Computed values

crystal	symmetry	case	theory	remark	result
NiMnSrGe₂	I4̄m2	-	PBEsol+DMFT	-	largest long-lived d-shell local moment in the paramagnetic state 2.883 μ_B; largest equal-time local magnetic moment of any d shell 3.210 μ_B
Fe₄LuB	P6/mmm	C_B defect, sublattice concentration 1/6	PBEsol+DMFT	-	largest long-lived d-shell local moment in the paramagnetic state 1.562 μ_B; largest equal-time local magnetic moment of any d shell 2.245 μ_B
RhIr₃Cr₁₂	Fm3̄	-	PBEsol+DMFT	-	largest long-lived d-shell local moment in the paramagnetic state 0.486 μ_B; largest equal-time local magnetic moment of any d shell 2.066 μ_B; m*/m_band 1.453
AlMn₂B₂ MAB phase	-	-	PBEsol+DMFT	-	largest long-lived d-shell local moment in the paramagnetic state 0.455 μ_B; largest equal-time local magnetic moment of any d shell 1.865 μ_B; m*/m_band 1.624
Ni₃NbCa₂As₄	C222	-	PBEsol+DMFT	-	largest long-lived d-shell local moment in the paramagnetic state 0.257 μ_B; largest equal-time local magnetic moment of any d shell 1.780 μ_B
V₆HfP₄	P6̄m2	neutral Va_P defect (9-fold site), periodic cell with 33 atoms	PBEsol+DMFT	-	largest long-lived d-shell local moment in the paramagnetic state 0.278 μ_B; largest equal-time local magnetic moment of any d shell 1.867 μ_B
Ni₃TlO₆	C2/m	(010) surface, 16.9 Å thick layer	PBEsol+DMFT	-	largest long-lived d-shell local moment in the paramagnetic state 1.124 μ_B; largest equal-time local magnetic moment of any d shell 1.462 μ_B
Pt5Ni3	P4/mmm	Cu substituting for Ni (site 2 of 2), 16.7% Cu	PBEsol+DMFT	-	largest long-lived d-shell local moment in the paramagnetic state 0.389 μ_B; largest equal-time local magnetic moment of any d shell 1.079 μ_B
CoScP	P31m	-	PBEsol+DMFT	-	largest long-lived d-shell local moment in the paramagnetic state 0.450 μ_B; largest equal-time local magnetic moment of any d shell 1.452 μ_B
Sn₂Mn₃Se₂	R3̄m	Ge_Sn defect (12-fold site), sublattice concentration 1/8	PBEsol+DMFT	-	largest long-lived d-shell local moment in the paramagnetic state 2.297 μ_B; largest equal-time local magnetic moment of any d shell 2.809 μ_B
MnBiSe₃	P2₁/m	(010) surface, 12.7 Å thick layer	PBEsol+DMFT	-	largest long-lived d-shell local moment in the paramagnetic state 3.548 μ_B; largest equal-time local magnetic moment of any d shell 3.729 μ_B
Pd₂MnHf₃	P4mm	-	PBEsol+DMFT	-	largest long-lived d-shell local moment in the paramagnetic state 3.386 μ_B; largest equal-time local magnetic moment of any d shell 3.573 μ_B
MnGaGe	P4/nmm	-	PBEsol+DMFT	-	largest long-lived d-shell local moment in the paramagnetic state 2.475 μ_B; largest equal-time local magnetic moment of any d shell 2.944 μ_B
InRhZrMg	F4̄3m	-	PBEsol+DMFT	-	largest long-lived d-shell local moment in the paramagnetic state 0.033 μ_B; largest equal-time local magnetic moment of any d shell 1.194 μ_B
Ni₆MnSb	P6̄m2	Pt_Ni defect (site 2 of 2), sublattice concentration 1/18	PBEsol+DMFT	not the ground state	largest long-lived d-shell local moment in the paramagnetic state 3.677 μ_B; largest equal-time local magnetic moment of any d shell 3.809 μ_B
double perovskite La₂MgGeO₆	-	Ni_Ge defect, sublattice concentration 1/4	PBEsol+DMFT	-	largest long-lived d-shell local moment in the paramagnetic state 0.000 μ_B; largest equal-time local magnetic moment of any d shell 1.169 μ_B
RuGeSi	P4/nmm	(001) surface, 10.7 Å film	PBEsol+DMFT	-	largest long-lived d-shell local moment in the paramagnetic state 0.066 μ_B; largest equal-time local magnetic moment of any d shell 1.418 μ_B; m*/m_band 1.041
NiCrSrP₂	I4̄m2	-	PBEsol+DMFT	-	largest long-lived d-shell local moment in the paramagnetic state 0.742 μ_B; largest equal-time local magnetic moment of any d shell 2.108 μ_B
Co₅MnGe₃	P6₃/mcm	-	PBEsol+DMFT	not the ground state	largest long-lived d-shell local moment in the paramagnetic state 3.135 μ_B; largest equal-time local magnetic moment of any d shell 3.368 μ_B
Ti₄TaC₅	I4/m	F_C defect (next to 2 Ta and 4 Ti), sublattice concentration 1/15	PBEsol+DMFT	-	largest long-lived d-shell local moment in the paramagnetic state 0.053 μ_B; largest equal-time local magnetic moment of any d shell 1.511 μ_B
Mg5NiRh5P	C2/m	middle pair	PBEsol+DMFT	-	largest long-lived d-shell local moment in the paramagnetic state 0.076 μ_B; largest equal-time local magnetic moment of any d shell 1.068 μ_B
Al₅Mn₂Y	I4/mmm	neutral Y_Al defect (12-fold site), periodic cell with 32 atoms	PBEsol+DMFT	-	largest long-lived d-shell local moment in the paramagnetic state 2.756 μ_B; largest equal-time local magnetic moment of any d shell 3.106 μ_B
RuCoCu2Al5	Imm2	(010) surface, 6.2 Å film	PBEsol+DMFT	-	largest long-lived d-shell local moment in the paramagnetic state 0.474 μ_B; largest equal-time local magnetic moment of any d shell 1.501 μ_B; m*/m_band 1.332
YNb3Fe8	P3m1	neutral N interstitial, 36-atom cell	PBEsol+DMFT	-	largest long-lived d-shell local moment in the paramagnetic state 1.248 μ_B; largest equal-time local magnetic moment of any d shell 2.177 μ_B
RuMoWV	F4̄3m	-	PBEsol+DMFT	-	largest long-lived d-shell local moment in the paramagnetic state 0.278 μ_B; largest equal-time local magnetic moment of any d shell 1.868 μ_B; m*/m_band 1.195
NiCo₂Fe₄Mn	I4/mmm	-	PBEsol+DMFT	-	largest long-lived d-shell local moment in the paramagnetic state 2.759 μ_B; largest equal-time local magnetic moment of any d shell 3.177 μ_B
Y4Ru2Ag	R-3m	(10-11) surface, 8.2 Å film	PBEsol+DMFT	-	largest long-lived d-shell local moment in the paramagnetic state 0.042 μ_B; largest equal-time local magnetic moment of any d shell 1.457 μ_B; m*/m_band 1.037
inverse perovskite InTi₃N	-	Fe_In defect, sublattice concentration 1/8	PBEsol+DMFT	-	largest long-lived d-shell local moment in the paramagnetic state 1.993 μ_B; largest equal-time local magnetic moment of any d shell 2.440 μ_B
CoIr₂Ru	P4/mmm	(110) surface, 5.7 Å thick layer	PBEsol+DMFT	-	largest long-lived d-shell local moment in the paramagnetic state 0.799 μ_B; largest equal-time local magnetic moment of any d shell 1.657 μ_B; m*/m_band 1.595
Sn₄CoFe	I422	(100) surface, 9.5 Å thick layer	PBEsol+DMFT	-	largest long-lived d-shell local moment in the paramagnetic state 1.297 μ_B; largest equal-time local magnetic moment of any d shell 2.051 μ_B; m*/m_band 2.248
D03 Fe₃Ge	-	Ag_Fe defect (next to 8 Fe), sublattice concentration 1/24	PBEsol+DMFT	-	largest long-lived d-shell local moment in the paramagnetic state 2.349 μ_B; largest equal-time local magnetic moment of any d shell 2.608 μ_B
TiMnRh2	P4/mmm	(110) surface, 6.5 Å film	PBEsol+DMFT	-	largest long-lived d-shell local moment in the paramagnetic state 4.048 μ_B; largest equal-time local magnetic moment of any d shell 4.134 μ_B